DFT results

Within scalar-relativistic r²SCAN, the magnesium–cadmium neutral-atom pair in isolation (pair potential normalized to the Coulomb repulsion of the bare nuclei, lowest electronic state obtained) (remark: not checked against measurements) is found to have a screening function (1.8 Å apart) of 0.00120, a screening function (2 Å apart) of 0.000708, a screening function (2.2 Å apart) of 0.000402, a screening function (2.4 Å apart) of 0.000209, a screening function (2.6 Å apart) of 9.14e-05 and a screening function (2.8 Å apart) of 2.19e-05.

the fluorine–argon neutral-atom pair in isolation (pair potential normalized to the Coulomb repulsion of the bare nuclei, lowest electronic state obtained) was studied in scalar-relativistic r²SCAN (remark: not checked against measurements), where its screening function (0.8 Å apart) equals 0.0282, its screening function (0.9 Å apart) equals 0.0188, its screening function (1 Å apart) equals 0.0129, its screening function (1.1 Å apart) equals 0.00909, its screening function (1.2 Å apart) equals 0.00661 and its screening function (1.3 Å apart) equals 0.00486.

the xenon–lanthanum neutral-atom pair in isolation (pair potential normalized to the Coulomb repulsion of the bare nuclei, lowest electronic state obtained) was studied in scalar-relativistic r²SCAN (remark: not checked against measurements), where its screening function (0.8 Å apart) equals 0.0145, its screening function (0.9 Å apart) equals 0.0106, its screening function (1 Å apart) equals 0.00781 and its screening function (1.1 Å apart) equals 0.00594.

Within scalar-relativistic r²SCAN, the technetium–iridium neutral-atom pair in isolation (pair potential normalized to the Coulomb repulsion of the bare nuclei, lowest electronic state obtained) (remark: not checked against measurements) is found to have a screening function (0.35 Å apart) of 0.0807, a screening function (0.4 Å apart) of 0.0633, a screening function (0.45 Å apart) of 0.0495, a screening function (0.5 Å apart) of 0.0389, a screening function (0.6 Å apart) of 0.0252 and a screening function (0.7 Å apart) of 0.0169.

Within scalar-relativistic r²SCAN, the aluminum–lanthanum neutral-atom pair in isolation (pair potential normalized to the Coulomb repulsion of the bare nuclei, lowest electronic state obtained) (remark: not checked against measurements) is found to have a screening function (0.6 Å apart) of 0.0437, a screening function (0.7 Å apart) of 0.0307 and a screening function (0.8 Å apart) of 0.0219.

the cobalt–lutetium neutral-atom pair in isolation (pair potential normalized to the Coulomb repulsion of the bare nuclei, lowest electronic state obtained) was studied in scalar-relativistic r²SCAN (remark: not checked against measurements; r2SCAN's free Co atom has a configuration that isn't the lowest in CCSD(T)), where its screening function (1.6 Å apart) equals 7.49e-05, its screening function (1.8 Å apart) equals -0.000104 and its screening function (2 Å apart) equals -0.000157.

the tellurium–mercury neutral-atom pair in isolation (pair potential normalized to the Coulomb repulsion of the bare nuclei, lowest electronic state obtained) was studied in scalar-relativistic r²SCAN (remark: not checked against measurements), where its screening function (0.4 Å apart) equals 0.0595, its screening function (0.45 Å apart) equals 0.0468, its screening function (0.5 Å apart) equals 0.0378, its screening function (0.6 Å apart) equals 0.0255, its screening function (0.7 Å apart) equals 0.0173 and its screening function (0.8 Å apart) equals 0.0119.

the oxygen–zirconium neutral-atom pair in isolation (pair potential normalized to the Coulomb repulsion of the bare nuclei, lowest electronic state obtained) was studied in scalar-relativistic r²SCAN (remark: not checked against measurements; r2SCAN's free Zr atom has a configuration that isn't the lowest in CCSD(T)), where its screening function (0.8 Å apart) equals 0.0212, its screening function (0.9 Å apart) equals 0.0132, its screening function (1 Å apart) equals 0.00783, its screening function (1.1 Å apart) equals 0.00427, its screening function (1.2 Å apart) equals 0.00180 and its screening function (1.3 Å apart) equals 4.82e-05.

an isolated pair of neutral V and Bi atoms (lowest electronic state found, the interaction energy over the bare nuclei's repulsion) was studied in scalar-relativistic r²SCAN (remark: not checked against measurements; r2SCAN's free V atom has a configuration that isn't the lowest in CCSD(T); lacks spin-orbit coupling, which matters here), where its screening function (1 Å apart) equals 0.00724, its screening function (1.1 Å apart) equals 0.00536, its screening function (1.2 Å apart) equals 0.00393, its screening function (1.3 Å apart) equals 0.00282, its screening function (1.4 Å apart) equals 0.00202 and its screening function (1.5 Å apart) equals 0.00142.

the palladium–xenon neutral-atom pair in isolation (pair potential normalized to the Coulomb repulsion of the bare nuclei, lowest electronic state obtained) was studied in scalar-relativistic r²SCAN (remark: not checked against measurements), where its screening function (1.4 Å apart) equals 0.00181, its screening function (1.5 Å apart) equals 0.00124, its screening function (1.6 Å apart) equals 0.000838, its screening function (1.8 Å apart) equals 0.000350, its screening function (2 Å apart) equals 0.000111 and its screening function (2.2 Å apart) equals 4.51e-06.

Within scalar-relativistic r²SCAN, the germanium–rubidium neutral-atom pair in isolation (pair potential normalized to the Coulomb repulsion of the bare nuclei, lowest electronic state obtained) (remark: not checked against measurements) is found to have a screening function (2.2 Å apart) of 0.000175, a screening function (2.4 Å apart) of -1.96e-05 and a screening function (2.6 Å apart) of -0.000153.

Within scalar-relativistic r²SCAN, an isolated pair of neutral B and C atoms (lowest electronic state found, the interaction energy over the bare nuclei's repulsion) (remark: not checked against measurements) is found to have a screening function (0.25 Å apart) of 0.292, a screening function (0.3 Å apart) of 0.233, a screening function (0.35 Å apart) of 0.189, a screening function (0.4 Å apart) of 0.155, a screening function (0.45 Å apart) of 0.130 and a screening function (0.5 Å apart) of 0.111.